- MgSc2C (R-3m): DFT (PBEsol) formation energy -0.40 eV/atom